Computed values

GaAl$_{2}$P$_{3}$ (P3m1); DFT-PBEsol; lattice constant a 3.861 Å; lattice constant c 9.456 Å; density 2.946 g/cm³; mean distance to the nearest neighbour 2.363 Å
K$_{4}$SnO$_{4}$ (P$\bar{4}$3m); DFT-PBEsol; calculated band gap 2.55 eV
HfZrO4 (Pc), -2.4% biaxial strain in the (001) plane; DFT-PBEsol; hole mass (harmonic mean over directions) 1.205 m_e; energy relative to the unstrained cell 16.60 meV/atom; mean in-plane stress, positive in tension -9.455 GPa
AlWCo$_{4}$ (F$\bar{4}$3m); DFT-PBEsol; density 10.80 g/cm³; mean distance to the nearest neighbour 2.422 Å; lattice constant a 6.499 Å; mean distance from the Al site to its 16 nearest neighbours 2.724 Å
MgZnZr$_{4}$O$_{10}$ (Amm2); SevenNet-0 (machine-learned potential); volume 14.0 Å³/atom
Ba$_{2}$ZrTiO$_{6}$ (P4/mmm), -0.8% uniaxial strain along [001]; rigid-ion Morse (force field); energy relative to the unstrained cell 0.709 meV/atom; uniaxial stress, positive in tension -2.097 GPa
Nb$_{2}$S$_{5}$ (I4/mmm); vdW-DF-cx; volume 33.8 Å³/atom
LiAsSe$_{2}$ (P4/mmm); DFT-PBE (remark: doubtful); density of states within about 0.2 eV of the Fermi level 0.165 states/eV per atom